DFT results

1. CuAgAuAl (F-43m), 197Au Mössbauer spectrum: r2SCAN meta-GGA nuclear quadrupole splitting of Au 0.00 mm/s
2. Heusler PrAu₂In, Mössbauer signal from 197Au nuclei: r2SCAN meta-GGA nuclear quadrupole splitting of Au 0.00 mm/s
3. antiperovskite Rb3AuO (Pm-3m), 197Au Mössbauer spectrum: r2SCAN+rVV10 nuclear quadrupole splitting of Au 0.00 mm/s
4. BaSrAuP (F-43m), Mössbauer signal from 197Au nuclei: r2SCAN+rVV10 nuclear quadrupole splitting of Au 0.00 mm/s
5. Ba₂PdAu (Fm-3m), Mössbauer signal from 197Au nuclei: r2SCAN meta-GGA nuclear quadrupole splitting of Au 0.00 mm/s
6. half-Heusler YAuSn, Mössbauer signal from 197Au nuclei: r2SCAN meta-GGA nuclear quadrupole splitting of Au 0.00 mm/s
7. Pd₂AuZn (Fm-3m), Mössbauer signal from 197Au nuclei: r2SCAN meta-GGA nuclear quadrupole splitting of Au 0.00 mm/s
8. Sc₃AuN (Pm-3m), Mössbauer signal from 197Au nuclei: r2SCAN meta-GGA nuclear quadrupole splitting of Au 0.00 mm/s
9. Heusler LaAu₂In, Mössbauer signal from 197Au nuclei: r2SCAN meta-GGA nuclear quadrupole splitting of Au 0.00 mm/s
10. ZrAgAuZn (F-43m), Mössbauer signal from 197Au nuclei: r2SCAN meta-GGA nuclear quadrupole splitting of Au 0.00 mm/s
11. MnAgAuZn (F-43m), Mössbauer signal from 197Au nuclei: r2SCAN meta-GGA nuclear quadrupole splitting of Au 0.00 mm/s
12. MgNi₄Au (F-43m), Mössbauer signal from 197Au nuclei: r2SCAN meta-GGA nuclear quadrupole splitting of Au 0.00 mm/s
13. TiNiAuZn (F-43m), Mössbauer signal from 197Au nuclei: r2SCAN meta-GGA nuclear quadrupole splitting of Au 0.00 mm/s
14. YbAu₂In (Fm-3m), Mössbauer signal from 197Au nuclei: r2SCAN meta-GGA nuclear quadrupole splitting of Au 0.00 mm/s
15. B2 AuCd, Mössbauer signal from 197Au nuclei: r2SCAN meta-GGA nuclear quadrupole splitting of Au 0.00 mm/s
16. MnNi4Au (F-43m), 197Au Mössbauer spectrum: r2SCAN meta-GGA nuclear quadrupole splitting of Au 0.00 mm/s